[PBEsol] Ta6WMo5 in C2/m, Ti substituting for Mo (site 3 of 3), 1 in 10: substitution energy = 0.44 eV
[PBEsol] Mn2GeSe4 in I-42m, (101) surface, 5.1 Å film (remark: not the ground state): largest spin moment on one atom = 4.081 μB